Computed values

TiO2(100) [P4_2/mnm]/cubic HfO2(111) interface / r2SCAN+rVV10 with HSE06 band edges / valence offset (film less substrate) 0.214 eV / conduction offset (film less substrate) -1.84 eV
cubic SrS(100) on top of trigonal BaMg2Bi2(0001) / r2SCAN+rVV10 / work of separation 0.777 J/m² / shortest distance across 2.58 Å / interface dipole -1.29 eV
P63/m Nb3Te4(11-20) on P-3m1 SnS2(0001) / r2SCAN+rVV10 with HSE06 band edges (remark: this method failed a lab check: a barrier's change between two metals on one substrate) / electron barrier 0.437 eV / hole barrier 1.85 eV
monoclinic YBiHf2O8 [P2] / DFT (PBEsol) / volume 12.8 Å³/atom